| Crystal | Symmetry | System | Theory | Net spin moment of the cell [μB] | Largest spin moment on one atom [μB] |
|---|---|---|---|---|---|
| cubic CrNaCs2F6 | Fm-3m, No. 225 | neutral Cs-site vacancy, 40-atom cell | DFT-LDA | 11 | 2.716 |